## α-cristobalite SiO2(101) with 4.9 single silanols per nm², band of the O-H stretch of weakly hydrogen-bonded OH bonded to Si (one mode per cell) at the reacting site before the step O-MoCl4* + SiH4 → O-MoHCl3* + SiH3Cl (earlier: MoCl5 binds at O-H and loses Cl as HCl), 1.6 nm² cell
r2SCAN+rVV10 results
remark: such values missed their lab check in r2SCAN+rVV10
harmonic normal-mode frequency: 3677 cm⁻¹
harmonic frequency ω of the deuterated analog (D for H): 2678 cm⁻¹